{"formula": "gaseous Co(OH)2", "case": "name: dihydroxocobalt", "xc": "ωB97X-D3(BJ)", "energy of zero-point vibrations [eV]": 0.682, "lowest harmonic vibrational wavenumber [cm^-1]": 120, "highest vibrational frequency in the harmonic approximation [cm^-1]": 3966}
{"formula": "gaseous Zn(acac)", "case": "name: (acetylacetonato)zinc", "xc": "ωB97X-D3(BJ)", "energy of zero-point vibrations [eV]": 3.076}
{"formula": "gaseous GaEt2Cl", "case": "name: chlorodiethylgallium", "xc": "ωB97X-D3(BJ)", "energy of zero-point vibrations [eV]": 3.586}
{"formula": "gaseous RuFCl", "case": "name: chlorofluororuthenium", "xc": "ωB97X-D3(BJ)", "energy of zero-point vibrations [eV]": 0.075}
{"formula": "gaseous InCl3(PMe3)⁻", "case": "doublet, anion of: trichloro(trimethylphosphine)indium", "xc": "ωB97X-D3(BJ)", "energy of zero-point vibrations [eV]": 3.203}
{"formula": "gaseous GeF2(NH2)⁻", "case": "singlet, anion of: amidodifluorogermanium", "xc": "ωB97X-D3(BJ)", "energy of zero-point vibrations [eV]": 0.779, "lowest harmonic vibrational wavenumber [cm^-1]": 143, "highest vibrational frequency in the harmonic approximation [cm^-1]": 3587}
{"formula": "gaseous pyrazine⁻", "case": "doublet, anion of: pyrazine", "xc": "ωB97X-D3(BJ)", "remark": "more diffuse functions might bind the anion more; the ion is at best metastable", "energy of zero-point vibrations [eV]": 1.983}
{"formula": "gaseous CF3CF2CH3⁻", "case": "doublet, much stretched, anion of: 1,1,1,2,2-pentafluoropropane", "xc": "ωB97X-D3(BJ)", "remark": "the ion is at best metastable", "energy of zero-point vibrations [eV]": 1.629}
{"formula": "gaseous InMe3(PH3)⁺", "case": "doublet, cation of: trimethyl(phosphine)indium", "xc": "ωB97X-D3(BJ)", "energy of zero-point vibrations [eV]": 3.586}
{"formula": "gaseous ZnPh2⁻", "case": "doublet, anion of: diphenylzinc", "xc": "ωB97X-D3(BJ)", "remark": "the ion is at best metastable", "energy of zero-point vibrations [eV]": 4.893}
{"formula": "gaseous C2HCl3⁺", "case": "doublet, cation of: trichloroethylene", "xc": "ωB97X-D3(BJ)", "energy of zero-point vibrations [eV]": 0.692, "lowest harmonic vibrational wavenumber [cm^-1]": 153, "highest vibrational frequency in the harmonic approximation [cm^-1]": 3218}
{"formula": "gaseous GeMe3Br", "case": "name: bromotrimethylgermane", "xc": "ωB97X-D3(BJ)", "energy of zero-point vibrations [eV]": 3.037}
{"formula": "gaseous SO2Br", "case": "name: bromodioxosulfur", "xc": "ωB97X-D3(BJ)", "energy of zero-point vibrations [eV]": 0.245}
{"formula": "gaseous FeI", "case": "name: iron monoiodide", "xc": "ωB97X-D3(BJ)", "remark": "a ground state's spin is unsure", "energy of zero-point vibrations [eV]": 0.016, "harmonic frequency [cm^-1]": 258}
{"formula": "gaseous Zr(NH2)", "case": "name: amidozirconium", "xc": "ωB97X-D3(BJ)", "remark": "a ground state's spin is unsure", "energy of zero-point vibrations [eV]": 0.632}
{"formula": "gaseous Mg(O2CH)⁻", "case": "singlet, anion of: (formato)magnesium", "xc": "ωB97X-D3(BJ)", "energy of zero-point vibrations [eV]": 0.604, "lowest harmonic vibrational wavenumber [cm^-1]": 93, "highest vibrational frequency in the harmonic approximation [cm^-1]": 2900}
{"formula": "gaseous MoF5(OH)⁺", "case": "doublet, cation of: pentafluoro(hydroxo)molybdenum", "xc": "ωB97X-D3(BJ)", "energy of zero-point vibrations [eV]": 0.669, "lowest harmonic vibrational wavenumber [cm^-1]": 120, "highest vibrational frequency in the harmonic approximation [cm^-1]": 3617}
{"formula": "gaseous SnClBr⁺", "case": "doublet, cation of: bromochlorotin", "xc": "ωB97X-D3(BJ)", "energy of zero-point vibrations [eV]": 0.048}
{"formula": "gaseous MoClBr3⁺", "case": "doublet, cation of: tribromochloromolybdenum", "xc": "ωB97X-D3(BJ)", "energy of zero-point vibrations [eV]": 0.123, "lowest harmonic vibrational wavenumber [cm^-1]": 25, "highest vibrational frequency in the harmonic approximation [cm^-1]": 504}
{"formula": "gaseous IrO2(OH)2⁺", "case": "singlet, cation of: dihydroxodioxoiridium", "xc": "ωB97X-D3(BJ)", "energy of zero-point vibrations [eV]": 0.991, "lowest harmonic vibrational wavenumber [cm^-1]": 228, "highest vibrational frequency in the harmonic approximation [cm^-1]": 3720}
{"formula": "gaseous AlBr3(NHMe2)⁻", "case": "doublet, anion of: tribromo(dimethylamine)aluminium", "xc": "ωB97X-D3(BJ)", "energy of zero-point vibrations [eV]": 2.705}
{"formula": "gaseous CFCl3", "case": "name: trichlorofluoromethane", "xc": "ωB97X-D3(BJ)", "energy of zero-point vibrations [eV]": 0.317, "lowest harmonic vibrational wavenumber [cm^-1]": 249, "highest vibrational frequency in the harmonic approximation [cm^-1]": 1119}
{"formula": "gaseous SiCl3(OMe)", "case": "name: trichloro(methoxy)silane", "xc": "ωB97X-D3(BJ)", "energy of zero-point vibrations [eV]": 1.333}
{"formula": "gaseous C6F6", "case": "name: hexafluorobenzene", "xc": "ωB97X-D3(BJ)", "energy of zero-point vibrations [eV]": 1.436}
{"formula": "gaseous FeI2(CO)3⁻", "case": "doublet, anion of: tricarbonyldiiodoiron", "xc": "ωB97X-D3(BJ)", "energy of zero-point vibrations [eV]": 0.725}
{"formula": "gaseous GeH", "case": "name: germylidyne radical", "xc": "ωB97X-D3(BJ)", "energy of zero-point vibrations [eV]": 0.121, "harmonic frequency [cm^-1]": 1946}
{"formula": "gaseous WOCl4(AsH3)⁻", "case": "doublet, anion of: (arsine)tetrachlorooxotungsten", "xc": "ωB97X-D3(BJ)", "energy of zero-point vibrations [eV]": 0.894}
{"formula": "gaseous IrCp2", "case": "name: bis(cyclopentadienyl)iridium", "xc": "ωB97X-D3(BJ)", "energy of zero-point vibrations [eV]": 4.555}
{"formula": "gaseous SeH(CF3)", "case": "name: hydrido(trifluoromethyl)selenium", "xc": "ωB97X-D3(BJ)", "energy of zero-point vibrations [eV]": 0.603, "lowest harmonic vibrational wavenumber [cm^-1]": 155, "highest vibrational frequency in the harmonic approximation [cm^-1]": 2500}
{"formula": "gaseous GeF3⁺", "case": "singlet, cation of: trifluorogermyl radical", "xc": "ωB97X-D3(BJ)", "energy of zero-point vibrations [eV]": 0.202}
{"formula": "gaseous CoCl2(tmeda)⁻", "case": "triplet, anion of: dichloro(tetramethylethylenediamine)cobalt", "xc": "ωB97X-D3(BJ)", "energy of zero-point vibrations [eV]": 6.209}
{"formula": "gaseous TiH2F2⁺", "case": "doublet, rearranged, cation of: difluorodihydridotitanium", "xc": "ωB97X-D3(BJ)", "energy of zero-point vibrations [eV]": 0.510, "lowest harmonic vibrational wavenumber [cm^-1]": 70, "highest vibrational frequency in the harmonic approximation [cm^-1]": 4109}